When an O atom (bonded to 1 In and 2 Ga; 3.33 Å from the defect) at an O vacancy holding one H (charge -1; as H on metal; the missing O was bonded to 3 In and 1 Ga; nearest metals Ga at 1.6 Å, In at 1.8 Å, In at 2.3 Å, In at 2.7 Å and In at 3.4 Å) in amorphous In-Ga-Zn oxide (In:Ga:Zn = 3:1:1) is calculated with LAK on r2SCAN geometries (remark: such values missed their lab check; a learned potential made the glass; metals trap two of the electrons, and in HSE06 such forms are almost never as stable as charge +1), the electric quadrupole coupling constant C_Q of the O-17 nucleus is 5.08 MHz.